Simulation summary

According to PBE, B2 TiCo has a cell parameter a of 2.981 angstrom, a theoretical density of 6.695 g cm⁻³ and a mean nearest-neighbor separation of 2.582 angstrom. When it is measured, a = 2.988 Å (cubic).
According to PBEsol, BaFe2P2Br2 (space group C2/m) has a cell parameter a of 10.32 angstrom, a length of lattice vector b of 5.169 angstrom, a unit-cell parameter c of 7.472 angstrom, a theoretical density of 5.134 g cm⁻³, a mean nearest-neighbor separation of 2.376 angstrom and an angle between the a and c axes of the conventional cell of 130.2 deg.
According to PBEsol, BiS2 (space group C2/m, No. 12) (-0.8% uniaxial deformation along [100]) has a cell parameter a of 15.63 angstrom, a length of lattice vector b of 4.007 angstrom, a unit-cell parameter c of 11.19 angstrom, a theoretical density of 6.540 g cm⁻³, a mean nearest-neighbor separation of 2.453 angstrom and a shortest S nearest-neighbour distance of 2.053 angstrom.
According to r2SCAN, InAl2N3 (space group Cmc21, No. 36) (-1% isotropic strain within the (001) plane) has a cell parameter a of 9.662 angstrom, a length of lattice vector b of 5.555 angstrom, a unit-cell parameter c of 5.229 angstrom, a theoretical density of 4.988 g cm⁻³, a mean nearest-neighbor separation of 1.923 angstrom and a shortest N nearest-neighbour distance of 1.877 angstrom.
According to PBE, Mn2PI (space group Cm, No. 8) has a cell parameter a of 6.685 angstrom, a length of lattice vector b of 3.832 angstrom, a unit-cell parameter c of 6.735 angstrom, a theoretical density of 5.435 g cm⁻³, a mean nearest-neighbor separation of 2.530 angstrom and an angle between the a and c axes of the conventional cell of 108.5 deg.
According to PBEsol, FeCoO2 (space group P3m1, No. 156) (-1.5% uniaxial deformation along [0001]) has a cell parameter a of 3.072 angstrom, a unit-cell parameter c of 13.67 angstrom, a theoretical density of 6.545 g cm⁻³, a mean nearest-neighbor separation of 2.100 angstrom, a shortest Co nearest-neighbour distance of 2.091 angstrom and a longest Co–X distance (X = first-shell neighbor) of 2.114 angstrom.
At the PBEsol level, Pd3Ni3GeSi2 (space group P-6, No. 174) shows a cell parameter a of 6.147 angstrom, a unit-cell parameter c of 3.465 angstrom, a theoretical density of 9.142 g cm⁻³, a mean nearest-neighbor separation of 2.367 angstrom, a shortest Ni nearest-neighbour distance of 2.317 angstrom and a longest Ni–X distance (X = first-shell neighbor) of 2.348 angstrom.
At the r2SCAN level, Ru2Ge (space group P63/mmc, No. 194) (under an applied pressure of 4.5 GPa) shows a cell parameter a of 4.279 angstrom, a unit-cell parameter c of 5.210 angstrom, a theoretical density of 11.04 g cm⁻³, a mean nearest-neighbor separation of 2.516 angstrom and an average distance from the Ru site to its first coordination shell of 2.724 angstrom.